First-principles data

crystal	case	method	remark	result
hydroxylated α-cristobalite SiO2(101) with 4.9 single silanols per nm²	reaction O-MoCl4* + MeOH → O-MoCl3(OMe)* + HCl (co-reactant's ligand exchange; following O-H* + MoCl5 → O-MoCl4* + HCl; the grafted Mo is bonded to one O of the surface), in-plane supercell area 1.63 nm²	r2SCAN+rVV10	this method missed its lab check on barriers; the saddle may be that of another motion	activation barrier (from the adsorbed state) 0.73 eV; transition-state energy (relative to the separated reactants) -0.49 eV; reverse barrier (from the adsorbed products) 0.05 eV; overall barrier (largest rise from any state to a later one, desorption included) 1.31 eV
Si(100)-(2×1):Cl with one Cl on each dimer atom	etch step (*Ge)2SiCl2 + HCl(g) → (*Ge)SiCl3 + *GeH (HCl breaking the Si-Ge back bond; once the site has reacted with 1 Cl2; Ge in place of three of the site's Si neighbours), 1.18 nm² slab cell	RPBE//r2SCAN+rVV10	r2SCAN+rVV10 missed its lab check on barriers; a lower path may exist; includes the strain of a crowded layer	activation barrier (from the adsorbed state) 2.24 eV; transition-state energy (relative to the separated reactants) 2.32 eV; reverse barrier 1.70 eV; overall barrier (largest rise from any state to a later one) 2.32 eV